First-principles data

crystal, system, theory, remark, result
the gas-phase protolysis Zn(CH3)2 + CH3OH → Zn(CH3O)(CH3) + CH4, -, ωB97M-V//ωB97X-D3(BJ), -, ΔH_rxn at 298 K -57.1 kJ/mol; ΔG_r at 1 bar and 100 °C -53.9 kJ/mol; ΔG_r at 1 bar and 200 °C -52.5 kJ/mol; ΔG_r at 1 bar and 300 °C -50.9 kJ/mol; ΔG_r at 1 bar and 400 °C -49.2 kJ/mol
dissociation step *Al(CH₃)₃Cl → *Al(CH₃)₂Cl + *CH₃ on the (110) facet of W, -, harmonic transition-state theory on RPBE//rev-vdW-DF2, "a bond is so stretched that an adsorbate may be little more than its pieces; the barrier may be far too high, as the path may not begin at the reactant's lowest pose; the path may not begin at the reactant's pose", "log10(k_1/s⁻¹), forward step, T = 200 °C 1.2; log10(k_1/s⁻¹), forward step, T = 300 °C 3.4; log10(k_1/s⁻¹), forward step, T = 400 °C 5.0"
"missing O atom with H added, near the boundary of amorphous Al₂O₃ on amorphous InGaZn₄O₇", at a depth of 0.4 Å in amorphous Al₂O₃ from interface 2, HSE06 hybrid DFT, one site in one model; one charge is only metastable; the passivant doesn't stay bonded at the defect; a nearby site is lower; a lower state of another sort isn't counted; includes a wider rearrangement of the stack; an unsure charge correction; this method missed its lab check, (+3/+1) charge transition level above the VBM of amorphous InGaZn₄O₇ 3.24 eV
Si dangling bond (backed by three O) with added Cl near the interface of SiO2 on Si(110), at a depth of 4.3 Å in amorphous SiO₂ from interface 2, HSE06 hybrid DFT, one site in one model; shallow levels aren't counted; a lower structure may be missing, equilibrium charge state for any Fermi level position in the Si gap 0.00 e
BaCeO₃ in the ilmenite (FeTiO3-type) structure, "R3̄ symmetry, under stress-free conditions", HSE06 on r2SCAN+rVV10 geometries, not checked against measurements; the ilmenite-type cell's phonons weren't tested, calculated band gap 4.2 eV
surface dissociation step SiHCl₂* + * → SiCl₂* + H* on Co/Si-terminated CoSi(100), -, harmonic transition-state theory on RPBE//rev-vdW-DF2, -, "log10(k_1/s⁻¹), forward step, T = 200 °C 10.8; log10(k_1/s⁻¹), forward step, T = 300 °C 11.3; log10(k_1/s⁻¹), forward step, T = 400 °C 11.7"
a free-standing (011) film of 8 cation layers cut from polar orthorhombic (Pca21) Hf0.5Zr0.5O2, "polar axis c, Hf and Zr in alternate planes, in-plane lattice relaxed, with areas as cut, with 1 × (OH⁻ added on the positive face and H⁺ added on the negative face) per 37 Å² cell", r2SCAN+rVV10, not checked against measurements, average bond length of 2-fold coordinated O at the positive polar surface 1.99 Å; mean QTAIM charge of O with 2 nearest-neighbour cations at the polarisation's positive face -1.26 e; average bond length of 3-fold coordinated O at the positive polar surface 2.09 Å; mean QTAIM charge of O with 3 nearest-neighbour cations at the polarisation's positive face -1.29 e; average length of the bond from OH to its 1 coordinating metal ion at the positive polar termination 1.93 Å; mean q_Bader of OH bound to 1 cation (P+ surface) -0.64 e
reactant complex (RC) of the silylation RhCl(PF₃)₂(g) + Si₂H₆(g) → Rh(SiH₃)(PF₃)₂(g) + SiH₃Cl(g), singlet spin state, PBE0-D3(BJ)//ωB97X-D3(BJ), not checked against measurements, H − H(separated reactants) at 298 K -131.3 kJ/mol
reactant complex of the gas-phase oxidative addition Ir(acac)(CO) + H2O → IrH(acac)(OH)(CO), singlet; acac: acetylacetonate, PW6B95-D3(BJ)//ωB97X-D3(BJ), not checked against measurements, H − H(separated reactants) at 298 K -119.2 kJ/mol
α-cristobalite SiO₂(101) slab bearing 4.9 single silanols (≡Si-OH) per square nanometer of surface, "band of the O-H stretch of OH bonded to Si (the higher in wavenumber of 2 such; one mode per cell) at the reacting site after the step O-Hf(C5H5)(NMe2)2* → O-HfH(C5H5)(NMe2)* + MeN=CH2 (earlier: HfCp(NMe2)3 binds at O-H and loses NMe2 as HNMe2), in-plane cell area of 1.6 nm²", r2SCAN+rVV10, the product may have lower forms, mean bond length ⟨r⟩ of the stretching bonds 0.974 Å; bond-parallel Cartesian force constant k_∥ between the two bonded atoms 43.2 eV/Å²
gas-phase oxidative addition Rh(C2H4)(acac) + NH3 → RhH(C2H4)(acac)(NH2), acac: acetylacetonate, transition-state theory with Eckart tunneling on ωB97M-V//ωB97X-D3(BJ), this method missed its lab check on rates; may be far slower at low pressure; the pair may be trapped as a complex, log10 of the reaction efficiency k/k_coll at 100 °C in the high-pressure limit -6.4; log10 of the reaction efficiency k/k_coll at 200 °C in the high-pressure limit -6.1; log10 of the reaction efficiency k/k_coll at 300 °C in the high-pressure limit -5.8; log10 of the reaction efficiency k/k_coll at 400 °C in the high-pressure limit -5.6
"amorphous mixed oxide of indium, gallium and zinc in the atomic proportions 2:1:3", "O atom (bonded to 2 In and 1 Ga at 1.85 to 2.24 Å), quenched sample no. 2, free of defects", r2SCAN meta-GGA, such values missed their lab check; a learned potential made the glass, C_Q(¹⁷O) 4.70 MHz; quadrupolar asymmetry 0.62